Computed values

We ran rVV10 on an ultrathin sheet of AlGa₂N₃ (space group Fmm2) (3-layer-thick film) and found that its cleavage energy Ecl is 0.43 J m⁻².

We ran r²SCAN on neutral Va_Se (next to 2 Hf and 1 Ta) in a sheet of HfZrTaSe₆ (27-atom supercell) and found that its DOS near EF (about ±0.4 eV) is 0.421 states/eV per atom.

We ran GGA-PBE on the (010) surface of tantalum pentoxide (Ta₂O₅) (space group Pmmn) (19.5-Å-thick slab) and found that its ionisation energy is 5.56 eV.

When orthorhombic silver indium sulfide(010) surface (8.2-Å-thick slab) is calculated with GGA-PBEsol, the ionisation energy is 5.86 eV.